Calculated properties

Compound & Case & Functional & Remark & Segregation energy relative to the equivalent site in bulk CuAl$_2$ (negative if bound), most stable site [eV] \\
\hline
θ-CuAl$_2$ (101)[010] symmetric tilt grain boundary with Ag replacing Al & solute coverage of 1.08 nm⁻² & r2SCAN & not checked against measurements; a lower structure of the clean boundary exists & -0.26 \\